Simulation summary

[N12] Mo4STe7 in P1, neutral Mo vacancy (site 4 of 4), 24-atom cell, from the pure elements (remark: doubtful: it includes the strain energy of another functional's geometry): ΔEf = 3.63 eV
[r2SCAN] NbW2S5Te in Cm, monoclinic: average DOS within approximately ±0.2 eV of the Fermi level = 0.327 states/eV per atom
[HSE03] ZrAuGa intermetallic in P63mc, hexagonal, (11-20) face, thickness t = 4.4 Å: work function Φ = 4.46 eV
[r2SCAN] manganese nickel sulfide (MnNiS4) in Imma, orthorhombic (remark: not the ground state): lattice parameter along the a axis = 6.707 Å, unit cell dimension b = 6.754 Å, unit cell dimension c = 9.468 Å
[r2SCAN] Cd4S3Te in Cm, (010) surface, 10.6 Å film: surface energy per unit area = 0.31 J m⁻²
[TM] Ga3Al3N5P in Pm, monoclinic, neutral Ga monovacancy (V_{Ga}) (site 2 of 3), pure-element reservoirs, 24-atom supercell (remark: doubtful: it includes the strain energy of another functional's geometry): ΔEf = 2.12 eV
[vdW-DF-cx+U] nickel chloride (NiCl2) in P63mc, hexagonal, Sb at the Ni position (Sb_{Ni}), 1 of 18 replaced: cell spin magnetic moment = 33 μ_B, highest spin moment of any atom = 1.661 μ_B
[PBEsol] Pd3PtGe2 in C2/c (remark: doubtful: it relaxed to a cell whose proportions differ from the given one's by over 8%): θD from elastic constants = 239.9 K
[PET-MAD-S 1.6 (machine-learned potential)] Ta2AuAl in I4/mmm, (100) surface, 9.7 Å film: surface energy per unit area = 2.36 J m⁻²
[PBEsol] double perovskite La2NiPtO6, (010) face, thickness t = 11.3 Å: surface energy per unit area = 1.22 J m⁻²
[PBEsol+DMFT] VCo5Cu2 intermetallic in I4/mmm, tetragonal: maximum dynamically screened moment of a d shell in the paramagnetic state = 0.631 μ_B, maximum instantaneous local moment of a d shell = 1.883 μ_B, quasiparticle mass renormalization = 1.928
[DD-RSH-CAM] cadmium tin zinc oxide (CdSnZn2O4) in Pm, monoclinic: calculated maximum gap around the Fermi energy = 1.704 eV, calculated energy gap between occupied and unoccupied states = 1.704 eV